Calculated properties

amorphous InGaZnO4 (cooled at 270 K/ps), O atom (bonded to 2 In and 1 Zn; 3.50 Å from the defect) at an O vacancy (charge +2; the missing O was bonded to 1 In, 2 Ga and 1 Zn; nearest metals Ga at 2.1 Å, In at 2.2 Å, Ga at 2.3 Å, Zn at 2.4 Å and Ga at 3.6 Å)
functional: r2SCAN
remark: not checked against measurements; a learned potential made the glass; without the cell's charged background, about 0.2 eV higher per unit of positive charge; with the core hole its sign may differ
O 1s binding energy shift without final-state effects, relative to the O average in the defect-free film: -0.35 eV
initial-state O 1s core-level shift (CLS) from the same atom's binding energy in the pristine structure: 0.12 eV

amorphous In-Ga-Zn oxide (In:Ga:Zn = 2:1:1), O atom (bonded to 2 In and 2 Zn; 3.52 Å from the defect) at an O vacancy (charge +2; the missing O was bonded to 1 In, 1 Ga and 2 Zn; nearest metals Zn at 1.9 Å, In at 2.4 Å, Zn at 2.8 Å, Ga at 2.8 Å and Ga at 3.6 Å)
functional: r2SCAN
remark: not checked against measurements; a learned potential made the glass; includes a lasting rearrangement of the glass; without the cell's charged background, about 0.2 eV higher per unit of positive charge; with the core hole its sign may differ
O 1s binding energy shift without final-state effects, relative to the O average in the defect-free film: 0.47 eV
initial-state O 1s core-level shift (CLS) from the same atom's binding energy in the pristine structure: 0.10 eV

amorphous multicomponent oxide with In, Ga and Zn cations in a mole ratio of 2:2:1, O atom (bonded to 2 In and 1 Ga; 3.12 Å from the defect) at interstitial H (charge -1; as a hydroxyl; nearest metals Ga at 2.3 Å, Ga at 2.8 Å, In at 2.9 Å, Zn at 2.9 Å and In at 3.3 Å)
functional: r2SCAN
remark: not checked against measurements; a learned potential made the glass; metals trap two of the electrons, and in HSE06 such forms are almost never as stable as charge +1; includes a lasting rearrangement of the glass; without the cell's charged background, about 0.2 eV higher per unit of positive charge; with the core hole its sign may differ
O 1s binding energy shift without final-state effects, relative to the O average in the defect-free film: -0.46 eV
initial-state O 1s core-level shift (CLS) from the same atom's binding energy in the pristine structure: 0.16 eV

amorphous Ga2O3 (a-Ga2O3), O atom (bonded to 4 Ga; 2.63 Å from the defect) at interstitial H (charge -1; as H on metal; nearest metals Ga at 1.6 Å, Ga at 2.4 Å, Ga at 2.6 Å, Ga at 2.9 Å and Ga at 2.9 Å)
functional: r2SCAN
remark: not checked against measurements; a learned potential made the glass; the structure isn't a minimum in HSE06; usually not the lowest form at this charge; without the cell's charged background, about 0.2 eV higher per unit of positive charge; with the core hole its sign may differ
O 1s binding energy shift without final-state effects, relative to the O average in the defect-free film: 0.54 eV
initial-state O 1s core-level shift (CLS) from the same atom's binding energy in the pristine structure: 0.16 eV

amorphous multicomponent oxide with In, Ga and Zn cations in a mole ratio of 4:2:3, O atom (bonded to 4 In; 3.23 Å from the defect) at an O vacancy (charge +2; the missing O was bonded to 2 In, 1 Ga and 1 Zn; nearest metals Zn at 1.8 Å, Ga at 2.5 Å, In at 2.6 Å, In at 2.7 Å and Zn at 3.5 Å)
functional: r2SCAN
remark: not checked against measurements; a learned potential made the glass; the structure isn't a minimum in HSE06; without the cell's charged background, about 0.2 eV higher per unit of positive charge; with the core hole its sign may differ
O 1s binding energy shift without final-state effects, relative to the O average in the defect-free film: 0.10 eV
initial-state O 1s core-level shift (CLS) from the same atom's binding energy in the pristine structure: -0.26 eV

amorphous In-Ga-Zn oxide (In:Ga:Zn = 1:1:2), O atom (bonded to 1 In and 3 Zn; 2.69 Å from the defect) at an O vacancy holding two H (charge 0; as two H on metals; the missing O was bonded to 1 In and 3 Zn; nearest metals Zn at 1.8 Å, In at 2.1 Å, Zn at 2.1 Å, Zn at 2.6 Å and Zn at 3.5 Å)
functional: r2SCAN
remark: not checked against measurements; a learned potential made the glass; with the core hole its sign may differ
O 1s binding energy shift without final-state effects, relative to the O average in the defect-free film: -0.05 eV
initial-state O 1s core-level shift (CLS) from the same atom's binding energy in the pristine structure: -0.11 eV

amorphous multicomponent oxide with In, Ga and Zn cations in a mole ratio of 2:1:2, O atom (neighbours Zn at 1.95 Å (which has 4 O), In at 2.09 Å (6 O), In at 2.16 Å (6 O), In at 2.26 Å (6 O)), defect-free quenched configuration #2
functional: r2SCAN
remark: not checked against measurements; a learned potential made the glass
O 1s binding energy shift without final-state effects, relative to the O average in the defect-free film: -0.06 eV

amorphous In-Ga-Zn oxide (In:Ga:Zn = 5:1:6), O atom (bonded to 1 In and 3 Zn; 3.18 Å from the defect) at interstitial H (charge -1; as H on metal; nearest metals Zn at 1.7 Å, Zn at 1.7 Å, Ga at 2.8 Å, Zn at 3.0 Å and In at 3.1 Å)
functional: r2SCAN
remark: not checked against measurements; a learned potential made the glass; usually not the lowest form at this charge; without the cell's charged background, about 0.2 eV higher per unit of positive charge; with the core hole its sign may differ
O 1s binding energy shift without final-state effects, relative to the O average in the defect-free film: 0.31 eV
initial-state O 1s core-level shift (CLS) from the same atom's binding energy in the pristine structure: 0.21 eV

amorphous In-Ga-Zn oxide (In:Ga:Zn = 1:2:1), O atom (bonded to 2 In and 1 Zn; 2.78 Å from the defect) at an O vacancy holding two H (charge 0; as two H on metals; the missing O was bonded to 1 Ga and 3 Zn; nearest metals Zn at 1.7 Å, Zn at 1.9 Å, Zn at 1.9 Å, Ga at 2.4 Å and In at 3.5 Å)
functional: r2SCAN
remark: not checked against measurements; a learned potential made the glass; includes a lasting rearrangement of the glass; with the core hole its sign may differ
O 1s binding energy shift without final-state effects, relative to the O average in the defect-free film: -0.14 eV
initial-state O 1s core-level shift (CLS) from the same atom's binding energy in the pristine structure: -0.10 eV

a-InZnO (In:Zn = 1:3), O atom (bonded to 3 In and 1 Zn; 3.86 Å from the defect) at an O vacancy holding two H (charge 0; as two H on metals; the missing O was bonded to 3 In and 1 Zn; nearest metals In at 2.1 Å, Zn at 2.1 Å, In at 2.2 Å, In at 2.6 Å and Zn at 2.9 Å)
functional: r2SCAN
remark: not checked against measurements; a learned potential made the glass; with the core hole its sign may differ
O 1s binding energy shift without final-state effects, relative to the O average in the defect-free film: 0.01 eV
initial-state O 1s core-level shift (CLS) from the same atom's binding energy in the pristine structure: 0.04 eV

a-InGaO (In:Ga = 1:1), O atom (bonded to 3 In; to 3 In and 1 Ga without the defect; 1.62 Å from the defect) at interstitial H (charge -1; as a hydroxyl; nearest metals Ga at 2.5 Å, In at 2.6 Å, In at 2.8 Å, In at 2.9 Å and In at 3.0 Å)
functional: r2SCAN
remark: not checked against measurements; a learned potential made the glass; metals trap two of the electrons, and in HSE06 such forms are almost never as stable as charge +1; includes a lasting rearrangement of the glass; without the cell's charged background, about 0.2 eV higher per unit of positive charge; with the core hole its sign may differ
O 1s binding energy shift without final-state effects, relative to the O average in the defect-free film: -0.40 eV
initial-state O 1s core-level shift (CLS) from the same atom's binding energy in the pristine structure: -1.20 eV

a-GaZnO (Ga:Zn = 1:5), O atom (bonded to 3 Zn; 3.15 Å from the defect) at interstitial H (charge -1; as a hydroxyl; nearest metals Ga at 2.4 Å, Zn at 2.5 Å, Zn at 2.5 Å, Zn at 2.6 Å and Zn at 3.0 Å)
functional: r2SCAN
remark: not checked against measurements; a learned potential made the glass; it may ionize in a larger cell; metals trap two of the electrons, and in HSE06 such forms are almost never as stable as charge +1; includes a lasting rearrangement of the glass; without the cell's charged background, about 0.2 eV higher per unit of positive charge; with the core hole its sign may differ
O 1s binding energy shift without final-state effects, relative to the O average in the defect-free film: -1.06 eV
initial-state O 1s core-level shift (CLS) from the same atom's binding energy in the pristine structure: 0.00 eV